Simulation summary

When an In atom (bonded to 6 O; 2.80 Å from the defect) at interstitial H (charge -1; as a hydroxyl; nearest metals Ga at 2.4 Å, In at 2.7 Å, In at 2.8 Å, Ga at 2.8 Å and In at 3.0 Å) in amorphous oxide of In and Ga in the atomic ratio 2:1 is calculated with HSE06 on r2SCAN geometries (remark: such values missed their lab check, which had only other elements; a learned potential made the glass; it may ionize in a larger cell; metals trap two of the electrons, and in HSE06 such forms are almost never as stable as charge +1), the QCC C_Q for In-115 is 73 MHz. We ran LAK on r2SCAN geometries on an In atom (bonded to 5 O; 2.79 Å from the defect) at interstitial H (charge -1; as a hydroxyl; nearest metals Ga at 2.3 Å, Zn at 2.6 Å, Ga at 2.6 Å, In at 2.8 Å and In at 2.8 Å) in amorphous phase of In-Ga-Zn-O with 2:1:3 cation stoichiometry (remark: such values missed their lab check, which had only other elements; a learned potential made the glass; metals trap two of the electrons, and in HSE06 such forms are almost never as stable as charge +1; includes a lasting rearrangement of the glass) and found that its QCC C_Q for In-115 is 207 MHz. When an In atom (bonded to 5 O and 1 H; to 6 O without the defect; 2.02 Å from the defect) at an O vacancy holding one H (charge +1; as H on metal; the missing O was bonded to 1 In, 2 Ga and 1 Zn; nearest metals Ga at 1.9 Å, In at 2.4 Å, Zn at 2.5 Å, Ga at 2.6 Å and Ga at 3.5 Å) in amorphous phase of In-Ga-Zn-O with 3:2:1 cation stoichiometry is calculated with r²SCAN (remark: such values missed their lab check, which had only other elements; a learned potential made the glass), the QCC C_Q for In-115 is 251 MHz and the asymmetry parameter η of the electric field gradient tensor is 0.75. When an In atom (bonded to 5 O at 2.02 to 2.42 Å) in amorphous In-Ga-Zn oxide (In:Ga:Zn = 2:1:2) (defect-free, quenched sample 7) is calculated with r²SCAN (remark: such values missed their lab check, which had only other elements; a learned potential made the glass), the QCC C_Q for In-115 is 316 MHz and the asymmetry parameter η of the electric field gradient tensor is 0.67. We ran r²SCAN on an In atom (neighbours O at 2.10, 2.12, 2.13 and 2.23 Å; H at 1.84 Å; nearest metal In at 3.14 Å; 1.84 Å from the defect) at interstitial H (charge -1; as H on metal; nearest metals In at 1.8 Å, In at 2.0 Å, In at 3.1 Å, In at 3.2 Å and In at 3.2 Å) in amorphous form of In2O3 (remark: such values missed their lab check, which had only other elements; a learned potential made the glass; usually not the lowest form at this charge) and found that its QCC C_Q for In-115 is 268 MHz and its asymmetry parameter η of the electric field gradient tensor is 0.50. When an In atom (with a share of the trapped electrons; neighbours O at 2.07, 2.26 and 2.28 Å; nearest metal In at 2.93 Å; 2.61 Å from the defect) at interstitial H (charge -1; as a hydroxyl; nearest metals In at 2.6 Å, In at 2.6 Å, In at 2.7 Å, Zn at 2.9 Å and In at 2.9 Å) in amorphous In-Zn oxide (In:Zn = 5:1) is calculated with HSE06 on r2SCAN geometries (remark: such values missed their lab check, which had only other elements; a learned potential made the glass; it may ionize in a larger cell; metals trap two of the electrons, and in HSE06 such forms are almost never as stable as charge +1; includes a lasting rearrangement of the glass), the QCC C_Q for In-115 is -449 MHz and the asymmetry parameter η of the electric field gradient tensor is 0.55. When an In atom (bonded to 6 O; 3.95 Å from the defect) at an O vacancy holding one H (charge -1; as H on metal; the missing O was bonded to 4 In; nearest metals In at 1.5 Å, In at 2.1 Å, In at 2.2 Å, In at 2.5 Å and Zn at 3.7 Å) in amorphous phase of In-Ga-Zn-O with 5:1:6 cation stoichiometry is calculated with r²SCAN (remark: such values missed their lab check, which had only other elements; a learned potential made the glass; it may ionize in a larger cell; metals trap two of the electrons, and in HSE06 such forms are almost never as stable as charge +1), the QCC C_Q for In-115 is 168 MHz and the asymmetry parameter η of the electric field gradient tensor is 0.55. When an In atom (bonded to 5 O; 3.69 Å from the defect) (the lower in coupling of 2 such) at an O vacancy with one H 3.9 Å away (charge -1; as H on metal; the missing O was bonded to 1 In and 3 Zn; the metals nearest to the vacant site are Zn at 1.5 Å, Zn at 1.7 Å, Zn at 1.8 Å, Zn at 2.6 Å and Zn at 2.9 Å) in amorphous oxide of In and Zn in the atomic ratio 1:3 is calculated with r²SCAN (remark: such values missed their lab check, which had only other elements; a learned potential made the glass; metals trap two of the electrons, and in HSE06 such forms are almost never as stable as charge +1), the QCC C_Q for In-115 is -289 MHz and the asymmetry parameter η of the electric field gradient tensor is 0.82. We ran r²SCAN on an In atom (bonded to 6 O; 2.46 Å from the defect) at an O vacancy holding two H (charge +2; as one H on metal and a hydroxyl; the missing O was bonded to 2 Ga; nearest metals Ga at 1.8 Å, Ga at 2.0 Å, Ga at 2.7 Å, In at 3.3 Å and In at 3.5 Å) in amorphous oxide of In and Ga in the atomic ratio 1:2 (remark: such values missed their lab check, which had only other elements; a learned potential made the glass) and found that its QCC C_Q for In-115 is 182 MHz and its asymmetry parameter η of the electric field gradient tensor is 0.61. We ran LAK on r2SCAN geometries on an In atom (bonded to 6 O; 2.84 Å from the defect) at interstitial H (charge +1; as a hydroxyl; nearest metals In at 2.6 Å, Zn at 2.7 Å, In at 2.8 Å, Zn at 2.9 Å and In at 3.0 Å) in amorphous phase of In-Ga-Zn-O with 1:2:1 cation stoichiometry (remark: such values missed their lab check, which had only other elements; a learned potential made the glass) and found that its QCC C_Q for In-115 is 93 MHz. When an In atom (bonded to 6 O; 2.29 Å from the defect) at an O vacancy holding one H (charge -1; as H on metal; the missing O was bonded to 1 In and 2 Ga; nearest metals Ga at 2.0 Å, Ga at 2.2 Å, In at 2.3 Å, In at 2.8 Å and In at 3.5 Å) in amorphous oxide of In and Ga in the atomic ratio 1:1 is calculated with r²SCAN (remark: such values missed their lab check, which had only other elements; a learned potential made the glass; metals trap two of the electrons, and in HSE06 such forms are almost never as stable as charge +1; includes a lasting rearrangement of the glass), the QCC C_Q for In-115 is -225 MHz and the asymmetry parameter η of the electric field gradient tensor is 0.65. When an In atom (bonded to 6 O; 3.16 Å from the defect) at interstitial H (charge -1; as H on metal; nearest metals In at 1.8 Å, Ga at 1.9 Å, Ga at 2.7 Å, Ga at 3.2 Å and In at 3.2 Å) in amorphous In-Ga-Zn oxide (In:Ga:Zn = 2:1:1) is calculated with LAK on r2SCAN geometries (remark: such values missed their lab check, which had only other elements; a learned potential made the glass; the structure isn't a minimum in HSE06; usually not the lowest form at this charge; includes a lasting rearrangement of the glass), the QCC C_Q for In-115 is 78 MHz. When an In atom (bonded to 5 O; 2.83 Å from the defect) at interstitial H (charge -1; as a hydroxyl; nearest metals In at 2.7 Å, In at 2.8 Å, In at 2.8 Å, In at 3.0 Å and In at 3.0 Å) in amorphous phase of In-Ga-Zn-O with 10:1:1 cation stoichiometry is calculated with r²SCAN (remark: such values missed their lab check, which had only other elements; a learned potential made the glass; metals trap two of the electrons, and in HSE06 such forms are almost never as stable as charge +1; includes a lasting rearrangement of the glass), the QCC C_Q for In-115 is 230 MHz and the asymmetry parameter η of the electric field gradient tensor is 0.89. When an In atom (bonded to 5 O and 1 H; to 5 O without the defect; 2.40 Å from the defect) at an O vacancy holding one H (charge -1; as H on metal; the missing O was bonded to 4 In; nearest metals In at 2.1 Å, In at 2.1 Å, In at 2.5 Å, In at 2.6 Å and In at 2.8 Å) in amorphous phase of In-Ga-Zn-O with 3:1:1 cation stoichiometry is calculated with LAK on r2SCAN geometries (remark: such values missed their lab check, which had only other elements; a learned potential made the glass; it may ionize in a larger cell; metals trap two of the electrons, and in HSE06 such forms are almost never as stable as charge +1), the QCC C_Q for In-115 is -248 MHz. When an In atom (bonded to 6 O at 2.07 to 2.48 Å) in amorphous phase of In-Ga-Zn-O with 1:4:1 cation stoichiometry (pristine structure from quench run 4) is calculated with r²SCAN (remark: such values missed their lab check, which had only other elements; a learned potential made the glass), the QCC C_Q for In-115 is 181 MHz and the asymmetry parameter η of the electric field gradient tensor is 0.88. We ran r²SCAN on an In atom (bonded to 5 O at 2.10 to 2.17 Å) in amorphous In-Ga-Zn oxide (In:Ga:Zn = 1:1:2) (defect-free, quenched sample 8) (remark: such values missed their lab check, which had only other elements; a learned potential made the glass) and found that its QCC C_Q for In-115 is 154 MHz and its asymmetry parameter η of the electric field gradient tensor is 0.88. When an In atom (with a share of the trapped electrons; neighbours O at 2.14, 2.19 and 2.23 Å; nearest metal Ga at 2.99 Å; 1.63 Å from the defect) at an O vacancy (charge 0; the missing O was bonded to 1 In and 2 Ga; nearest metals In at 1.6 Å, Ga at 1.8 Å, Ga at 2.1 Å, In at 2.9 Å and In at 3.6 Å) in amorphous phase of In-Ga-Zn-O with 2:3:1 cation stoichiometry is calculated with HSE06 on r2SCAN geometries (remark: such values missed their lab check, which had only other elements; a learned potential made the glass; the sign means little, as η is near 1), the QCC C_Q for In-115 is -201 MHz and the asymmetry parameter η of the electric field gradient tensor is 0.94. When an In atom (bonded to 6 O; 3.71 Å from the defect) at interstitial H (charge -1; as H on metal; nearest metals Zn at 1.7 Å, In at 1.9 Å, Zn at 2.9 Å, Zn at 3.3 Å and Zn at 3.4 Å) in amorphous oxide of In and Zn in the atomic ratio 1:1 is calculated with LAK on r2SCAN geometries (remark: such values missed their lab check, which had only other elements; a learned potential made the glass; usually not the lowest form at this charge; includes a lasting rearrangement of the glass), the QCC C_Q for In-115 is 71 MHz. When an In atom (bonded to 5 O; 3.68 Å from the defect) at an O vacancy holding one H (charge +1; as H on metal; the missing O was bonded to 3 Zn; nearest metals Zn at 1.7 Å, Zn at 1.8 Å, Zn at 2.7 Å, Zn at 2.9 Å and Zn at 3.2 Å) in amorphous In-Zn oxide (In:Zn = 1:2) is calculated with LAK on r2SCAN geometries (remark: such values missed their lab check, which had only other elements; a learned potential made the glass), the QCC C_Q for In-115 is 287 MHz. We ran HSE06 on r2SCAN geometries on an In atom (bonded to 6 O; to 5 O without the defect; 2.86 Å from the defect) at interstitial H (charge +1; as a hydroxyl; nearest metals Ga at 2.4 Å, Ga at 2.6 Å, Ga at 2.7 Å, In at 2.8 Å and In at 2.9 Å) in amorphous oxide of In and Ga in the atomic ratio 1:5 (remark: such values missed their lab check, which had only other elements; a learned potential made the glass; the sign means little, as η is near 1) and found that its QCC C_Q for In-115 is -177 MHz. We ran r²SCAN on an In atom (bonded to 6 O; 3.53 Å from the defect) at an O vacancy (charge 0; the missing O was bonded to 2 In and 1 Ga; nearest metals Ga at 1.6 Å, In at 1.8 Å, In at 2.5 Å, In at 3.3 Å and In at 3.5 Å) in amorphous In-Ga-Zn oxide (In:Ga:Zn = 4:1:1) (remark: such values missed their lab check, which had only other elements; a learned potential made the glass) and found that its QCC C_Q for In-115 is 61 MHz and its asymmetry parameter η of the electric field gradient tensor is 0.32. When an In atom (bonded to 5 O; 2.73 Å from the defect) at interstitial H (charge +1; as a hydroxyl; nearest metals Zn at 2.4 Å, Zn at 2.5 Å, Zn at 2.5 Å, Zn at 2.6 Å and In at 2.7 Å) in amorphous In-Zn oxide (In:Zn = 1:5) is calculated with HSE06 on r2SCAN geometries (remark: such values missed their lab check, which had only other elements; a learned potential made the glass), the QCC C_Q for In-115 is 120 MHz. We ran r²SCAN on an In atom (bonded to 6 O at 2.13 to 2.35 Å) (the higher in coupling of 2 such) in amorphous oxide of In and Zn in the atomic ratio 2:1 (pristine structure from quench run 3) (remark: such values missed their lab check, which had only other elements; a learned potential made the glass) and found that its QCC C_Q for In-115 is -81 MHz and its asymmetry parameter η of the electric field gradient tensor is 0.86. When an In atom (bonded to 6 O at 2.11 to 2.28 Å) in amorphous oxide of In and Ga in the atomic ratio 3:1 (pristine structure from quench run 5) is calculated with r²SCAN (remark: such values missed their lab check, which had only other elements; a learned potential made the glass; the sign means little, as η is near 1), the QCC C_Q for In-115 is -180 MHz and the asymmetry parameter η of the electric field gradient tensor is 0.94.